Calculated properties

initially clean Ag(111) after adsorption of 3.5 F atoms per nm², 0.86 nm² cell
functional: r2SCAN+rVV10
remark: from a provisional projection
mean ICOHP of the intact Ag–Ag back bonds before modification, for surface Ag bonded to 1 F of the added atoms: -0.62 eV
⟨ICOHP⟩ of intact Ag–Ag backbonds, after modification, surface Ag with 1 added F: -0.58 eV